Calculated properties

Calculations on migration of the chromium interstitial in diamond-cubic C (neutral) with HSE06 (remark: At the highest saddle the closed shell isn't the lowest electronic state; In earlier runs, with structures that HSE06 relaxed itself, its barrier was 2.75 eV, so r2SCAN's may not suit this or the later methods) yield an E$_{mig}$ for diffusion in three dimensions of 3.15 eV.
Calculations on H migration by the interstitial mechanism in ZrSiO4 (zircon-type, charge +1) with RPA+ on r2SCAN's orbitals (remark: this method missed its lab check) yield a [0 0 1] migration barrier of 0.47 eV.
Calculations on migration of the nitrogen interstitial in zircon-type HfSiO$_{4}$ (+3 charge state) with CCSD(T) embedded in RPA+ (remark: this method missed its lab check) yield an E$_{mig}$ for diffusion in three dimensions of 2.56 eV.
With r2SCAN, we obtain for the aluminum–vacancy pair moving on the calcium sublattice in fluorite-type CaF$_{2}$ (-1 charge state) a barrier to long-range migration in three dimensions of 1.56 eV and a highest TS energy among impurity hops of 1.28 eV.
With HSE06, we obtain for migration of the chromium interstitial in 4H-SiC (neutral) (remark: At the highest saddle the closed shell isn't the lowest electronic state; If the spin changes on the way, to 2 unpaired electrons, the barrier in r2SCAN in the smaller cell could be as low as 3.01 eV; If the spin changes on the way, to 4 unpaired electrons, the barrier in r2SCAN could be as low as 2.60 eV; If the spin changes on the way, to 4 unpaired electrons, the barrier in HSE06 could be as low as 2.50 eV; this method missed its lab check) an E$_{mig}$ (within the (0 0 1) plane) of 3.50 eV.
Calculations on migration of the magnesium vacancy in Mg$_{5}$TeSe$_{4}$ (space group I$\bar{4}$m2, no. 119) (ion charge: 2, path: the easiest) with HSE06 on a learned potential's paths yield a migration barrier E$_{m}$ of 0.41 eV.
With HSE06, we obtain for migration of the potassium interstitial in GaN (+1 charge state) (remark: r2SCAN's value in the smaller cell, where this and the later corrections are taken, differs from the larger cell's by 0.29 eV; this method missed its lab check) an E$_{mig}$ (within the (0 0 1) plane) of 0.52 eV.
Calculations on migration of the vanadium interstitial in ZnO (+2 charge state, unpaired electrons: 3) with r2SCAN (remark: In r2SCAN a form with the displaced host atom further from the guest, or the host further rearranged, lies up to 0.2 eV below the lowest compact form; At the lowest form or the saddle a carrier is only weakly bound, and spreads over much of the supercell; this method missed its lab check) yield an E$_{mig}$ (within the (0 0 1) plane) of 1.04 eV.